First-principles data

formula & system & functional & remark & intrinsic activation energy (adsorbed state to transition state) [eV] & energy of the activated complex with the isolated reactants taken as zero [eV] & ΔE‡_rev (adsorbed products → TS) [eV] & overall barrier height including desorption, max(E_j − E_i) over all states i and later states j [eV] \\
\hline
α-cristobalite SiO2(101) with 4.9 single silanols per nm² & reaction O-SiH2I* + OH → O-SiHI* + H2O (hydrogen abstraction by a radical; following O-H* + SiH2I2 → O-SiH2I* + HI; the grafted Si is bonded to one O of the surface), 1.63 nm² cell & rev-vdW-DF2//r²SCAN+rVV10 & not checked against measurements; a lower path may exist; depends by tenths of an eV on whether the radical is hydrogen-bonded; depends on whether the radical takes a hydrogen bond; the saddle may be that of another motion & 0.21 & -0.26 & 1.77 & 0.51 \\